Calculated properties

[transition-state theory on r2SCAN+rVV10] clean tungsten (110) surface, reaction [C2H3O2]* + WF6 → F* + [C2H3O2]WF5* at a full inhibitor layer of acetic acid (bound by AcOH → C2H3O2* + ½ H2; 7.4 per nm²), lateral cell area 1.48 nm², under 10 Pa of gas (remark: not checked against measurements; a higher saddle may lie on the way; its electronic state is in doubt; the adsorbed precursor is ionized, so this holds only at about one per cell; the product can fall back, so it assumes a further step that takes 1 s; with estimated vibrations): log₁₀ of the net reaction rate per surface site (s⁻¹) at 250 °C, side reactions ignored = -21.2, log₁₀ of the net reaction rate per surface site (s⁻¹) at 400 °C, side reactions ignored = -16.6, log₁₀ of the net reaction rate per surface site (s⁻¹) at 550 °C, side reactions ignored = -14.3
[transition-state theory on rev-vdW-DF2//r2SCAN+rVV10] amorphous MoO3 with 4.1 OH per nm² (a model of molybdenum's native oxide), reaction Ru(tmm)(CO)3 → Ru(tmm)(CO)2* + CO (Ru(tmm)(CO)3 = tricarbonyl(trimethylenemethane)ruthenium) at a full inhibitor layer of 3-hexyne (bound by hexyne + H* → C6H11*; 2.7 per nm²), 1.46 nm² cell, gas at 10 Pa (remark: not checked against measurements; an unconfirmed saddle; one patch of a glass that a learned potential made; with estimated vibrations): log₁₀ of the net reaction rate per surface site (s⁻¹) at 250 °C, side reactions ignored = -15.2, log₁₀ of the net reaction rate per surface site (s⁻¹) at 350 °C, side reactions ignored = -12.7
[transition-state theory on optB88-vdW//r2SCAN+rVV10] clean ruthenium (0001) surface, reaction [C8H17S]* + Hf(NMe2)4 → NMe2* + [C8H17S]Hf(NMe2)3 (Hf(NMe2)4 = tetrakis(dimethylamido)hafnium) at a full inhibitor layer of 1-octanethiol (bound by OctSH → C8H17S* + ½ H2; 5.7 per nm²), lateral cell area 1.57 nm², under 10 Pa of gas (remark: not checked against measurements; an inhibitor lifts off the surface, over an unknown barrier; from a constrained structure, not a true saddle; the final products' energy is unknown; with estimated vibrations): log₁₀ of the net reaction rate per surface site (s⁻¹) at 150 °C, side reactions ignored = -101.3, log₁₀ of the net reaction rate per surface site (s⁻¹) at 250 °C, side reactions ignored = -83.2, log₁₀ of the net reaction rate per surface site (s⁻¹) at 350 °C, side reactions ignored = -70.9
[transition-state theory on optB88-vdW//r2SCAN+rVV10] clean copper (111) surface, reaction Co(CO)3(NO) → Co(CO)2(NO)* + CO* at a full inhibitor layer of aniline (bound by aniline → C6H6N* + ½ H2; 5.4 per nm²), less one molecule per cell,, lateral cell area 1.48 nm², under 10 Pa of gas (remark: not checked against measurements; the product can fall back, so it assumes a further step that takes 1 s; the top may be a constrained point on the way into the layer; with estimated vibrations): log₁₀ of the net reaction rate per surface site (s⁻¹) at 150 °C, side reactions ignored = -28.3, log₁₀ of the net reaction rate per surface site (s⁻¹) at 250 °C, side reactions ignored = -25.4, log₁₀ of the net reaction rate per surface site (s⁻¹) at 350 °C, side reactions ignored = -23.4
[transition-state theory on ωB97M-V//r2SCAN+rVV10] monoclinic ZrO₂(1̄11), hydroxylated (4.5 bridging OH per nm²), reaction O-H* + Zr(NMe2)4 → O-Zr(NMe2)3* + HNMe2 (Zr(NMe2)4 = tetrakis(dimethylamido)zirconium) at a full inhibitor layer of butanethiol (bound by BuSH + OH* → C4H9S* + H2O; 3.0 per nm²), less one molecule per cell,, lateral cell area 1.33 nm², under 10 Pa of gas (remark: not checked against measurements; an unconfirmed saddle; other bonds change too; with estimated vibrations): log₁₀ of the net reaction rate per surface site (s⁻¹) at 150 °C, side reactions ignored = 4.2, log₁₀ of the net reaction rate per surface site (s⁻¹) at 250 °C, side reactions ignored = 3.9, log₁₀ of the net reaction rate per surface site (s⁻¹) at 350 °C, side reactions ignored = 2.3
[transition-state theory on r2SCAN+rVV10] non-crystalline HfO₂ with 6.7 surface OH groups per square nanometer, reaction O-H* + HfCp(NMe2)3 → O-Hf(C5H5)(NMe2)2* + HNMe2 (HfCp(NMe2)3 = (cyclopentadienyl)tris(dimethylamido)hafnium) at a full inhibitor layer of 1-octanethiol (bound by OctSH + OH* → C8H17S* + H2O; 4.2 per nm²), less one molecule per cell,, lateral cell area 1.19 nm², under 10 Pa of gas (remark: not checked against measurements; a spectator ligand has slipped on or left its metal; a surface atom is drawn up, over an unknown barrier; from a constrained structure, not a true saddle; one patch of a glass that a learned potential made; the separated products may be too high; the top may be a constrained point on the way into the layer; with estimated vibrations): log₁₀ of the net reaction rate per surface site (s⁻¹) at 150 °C, side reactions ignored = -24.0, log₁₀ of the net reaction rate per surface site (s⁻¹) at 250 °C, side reactions ignored = -20.8, log₁₀ of the net reaction rate per surface site (s⁻¹) at 350 °C, side reactions ignored = -18.6
[transition-state theory on rev-vdW-DF2//r2SCAN+rVV10] non-crystalline SiO₂ with 4.1 surface OH groups per square nanometer, reaction O-[C3H9Si]* + NiCp2 → O-Ni(C5H5)* + [C3H9Si]C5H5 (NiCp2 = bis(cyclopentadienyl)nickel) at a full inhibitor layer of (dimethylamino)trimethylsilane (bound by SiMe3(NMe2) + H* → SiC3H9* + C2H7N; 2.8 per nm²), lateral cell area 1.45 nm², under 10 Pa of gas (remark: not checked against measurements; its electronic state is in doubt; one patch of a glass that a learned potential made; the slab has a lower form; with estimated vibrations): log₁₀ of the net reaction rate per surface site (s⁻¹) at 150 °C, side reactions ignored = -34.4, log₁₀ of the net reaction rate per surface site (s⁻¹) at 250 °C, side reactions ignored = -27.8, log₁₀ of the net reaction rate per surface site (s⁻¹) at 350 °C, side reactions ignored = -23.3
[transition-state theory on HSE06-D3(BJ)//r2SCAN+rVV10] amorphous Si₃N₄ surface with 4.3 NH₂ nm⁻² and 4.3 NH nm⁻², reaction N-H* + Hf(NMe2)4 → N-Hf(NMe2)3* + HNMe2 (Hf(NMe2)4 = tetrakis(dimethylamido)hafnium) at a full inhibitor layer of benzoic acid (bound by PhCOOH + NH2* → C7H5O2* + NH3; 4.3 per nm²), less one molecule per cell,, lateral cell area 1.16 nm², under 10 Pa of gas (remark: not checked against measurements; a higher saddle may lie on the way; its edge-sharing tetrahedra may be unusually reactive; one patch of a glass that a learned potential made; the slab has a lower form; with estimated vibrations): log₁₀ of the net reaction rate per surface site (s⁻¹) at 150 °C, side reactions ignored = -45.2, log₁₀ of the net reaction rate per surface site (s⁻¹) at 250 °C, side reactions ignored = -37.9, log₁₀ of the net reaction rate per surface site (s⁻¹) at 350 °C, side reactions ignored = -32.9
[transition-state theory on optB88-vdW//r2SCAN+rVV10] amorphous Al2O3 with 7.2 OH per nm², reaction O-H* + InCp → O-In* + CpH (InCp = (cyclopentadienyl)indium) at a full inhibitor layer of (dimethylamino)trimethylsilane (bound by SiMe3(NMe2) + H* → SiC3H9* + C2H7N; 2.7 per nm²), less one molecule per cell,, 1.11 nm² cell, gas at 10 Pa (remark: not checked against measurements; one patch of a glass that a learned potential made; the slab has a lower form; with estimated vibrations): log₁₀ of the net reaction rate per surface site (s⁻¹) at 150 °C, side reactions ignored = 4.0, log₁₀ of the net reaction rate per surface site (s⁻¹) at 250 °C, side reactions ignored = 3.5, log₁₀ of the net reaction rate per surface site (s⁻¹) at 350 °C, side reactions ignored = 3.1
[transition-state theory on optB88-vdW//r2SCAN+rVV10] native copper oxide modeled as Cu₂O(100) with 5.6 bridging OH nm⁻², reaction O-H* + HfCl4 → O-HfCl3* + HCl at a full inhibitor layer of bis(dimethylamino)dimethylsilane (bound by SiMe2(NMe2)2 + H* → SiC4H12N* + C2H7N; 1.4 per nm²), less one molecule per cell,, lateral cell area 1.43 nm², under 10 Pa of gas (remark: not checked against measurements; from a constrained structure, not a true saddle; the true top may be higher; with estimated vibrations): log₁₀ of the net reaction rate per surface site (s⁻¹) at 150 °C, side reactions ignored = 4.1, log₁₀ of the net reaction rate per surface site (s⁻¹) at 250 °C, side reactions ignored = 4.1, log₁₀ of the net reaction rate per surface site (s⁻¹) at 350 °C, side reactions ignored = 4.1
[transition-state theory on r2SCAN+rVV10] clean CoSi₂(111) terminated by a Si-Co-Si trilayer, reaction MoO2Cl2 → MoO2Cl* + Cl* at a full inhibitor layer of butanethiol (bound by BuSH → C4H9S* + H*; 3.6 per nm²), less one molecule per cell,, lateral cell area 1.10 nm², under 10 Pa of gas (remark: not checked against measurements; the product can fall back, so it assumes a further step that takes 1 s; with estimated vibrations): log₁₀ of the net reaction rate per surface site (s⁻¹) at 250 °C, side reactions ignored = -1.5, log₁₀ of the net reaction rate per surface site (s⁻¹) at 400 °C, side reactions ignored = -1.1, log₁₀ of the net reaction rate per surface site (s⁻¹) at 550 °C, side reactions ignored = -1.6
[transition-state theory on optB88-vdW//r2SCAN+rVV10] amorphous Si2N2O with 1.7 NH2, 3.4 OH and 3.4 NH per nm², reaction N-H* + Ru(PhEt)(Et-chd) → N-Ru(PhEt)(Et-chd·H)* (Ru(PhEt)(Et-chd) = (1-ethyl-1,4-cyclohexadiene)(ethylbenzene)ruthenium), 1.18 nm² cell, gas at 10 Pa (remark: r2SCAN+rVV10 missed its lab check on sticking probabilities; a lower path may exist; its edge-sharing tetrahedra may be unusually reactive; one patch of a glass that a learned potential made; the product can fall back, so it assumes a further step that takes 1 s; the slab has a lower form; with estimated vibrations): log₁₀ of the net reaction rate per surface site (s⁻¹) at 150 °C, side reactions ignored = -18.3, log₁₀ of the net reaction rate per surface site (s⁻¹) at 250 °C, side reactions ignored = -17.9, log₁₀ of the net reaction rate per surface site (s⁻¹) at 350 °C, side reactions ignored = -17.6, log₁₀ of the net reaction rate per surface site (s⁻¹) at 450 °C, side reactions ignored = -17.4
[transition-state theory on rev-vdW-DF2//r2SCAN+rVV10] clean iridium (111) surface, reaction [C4H9S]* + MoO2Cl2 → Cl* + [C4H9S]MoO2Cl at a full inhibitor layer of butanethiol (bound by BuSH → C4H9S* + ½ H2; 5.7 per nm²), lateral cell area 1.59 nm², under 10 Pa of gas (remark: not checked against measurements; from a constrained structure, not a true saddle; the top may be a constrained point on the way into the layer; with estimated vibrations): log₁₀ of the net reaction rate per surface site (s⁻¹) at 250 °C, side reactions ignored = -21.3, log₁₀ of the net reaction rate per surface site (s⁻¹) at 400 °C, side reactions ignored = -16.6, log₁₀ of the net reaction rate per surface site (s⁻¹) at 550 °C, side reactions ignored = -13.6
[transition-state theory on optB88-vdW//r2SCAN+rVV10] TiN (100), bare, reaction [C4H9S]* + InMe3 → Me* + [C4H9S]InMe2 (InMe3 = trimethylindium) at a full inhibitor layer of butanethiol (bound by BuSH → C4H9S* + ½ H2; 5.6 per nm²), less one molecule per cell,, lateral cell area 1.78 nm², under 10 Pa of gas (remark: not checked against measurements; from a constrained structure, not a true saddle; in the adsorbed product the ligand only bridges to the surface; its electronic state is in doubt; the products lie above the transition state; the reference layer relaxed to a lower form; the separated products may be too high; the top may be a constrained point on the way into the layer; with estimated vibrations): log₁₀ of the net reaction rate per surface site (s⁻¹) at 150 °C, side reactions ignored = -10.4, log₁₀ of the net reaction rate per surface site (s⁻¹) at 250 °C, side reactions ignored = -7.3, log₁₀ of the net reaction rate per surface site (s⁻¹) at 350 °C, side reactions ignored = -5.3
[transition-state theory on HSE06-D3(BJ)//r2SCAN+rVV10] amorphous WO3 with 4.1 OH per nm² (a model of tungsten's native oxide), carrying the product of O-H* + Ru(dmpd)2 → O-Ru(dmpd)* + Hdmpd, reaction Ru(dmpd)* + H2 → RuH(dmpd)* + H* (with that H on an atom that held the fragment), 1.46 nm² cell, gas at 10 Pa (remark: not checked against measurements; an unconfirmed saddle; its electronic state is in doubt; one patch of a glass that a learned potential made; the path was followed in a higher electronic state; the precursor's own reaction is doubtful; the product can fall back, so it assumes a further step that takes 1 s; with estimated vibrations): log₁₀ of the net reaction rate per surface site (s⁻¹) at 150 °C, side reactions ignored = -18.1, log₁₀ of the net reaction rate per surface site (s⁻¹) at 250 °C, side reactions ignored = -16.7, log₁₀ of the net reaction rate per surface site (s⁻¹) at 350 °C, side reactions ignored = -15.7, log₁₀ of the net reaction rate per surface site (s⁻¹) at 450 °C, side reactions ignored = -15.0
[transition-state theory on optB88-vdW//r2SCAN+rVV10] clean (001) surface of C54-TiSi₂, reaction Hf(NMe2)4 → C8H23HfN4* + H* (by C-H scission; Hf(NMe2)4 = tetrakis(dimethylamido)hafnium) at a full inhibitor layer of aniline (bound by aniline → C6H6N* + H*; 4.5 per nm²), lateral cell area 1.57 nm², under 10 Pa of gas (remark: not checked against measurements; a higher saddle may lie on the way; assumes that the H is carried off; the inhibitors move aside, over an unknown barrier; the slab has a lower form; with estimated vibrations): log₁₀ of the net reaction rate per surface site (s⁻¹) at 150 °C, side reactions ignored = -30.6, log₁₀ of the net reaction rate per surface site (s⁻¹) at 250 °C, side reactions ignored = -26.1, log₁₀ of the net reaction rate per surface site (s⁻¹) at 350 °C, side reactions ignored = -23.1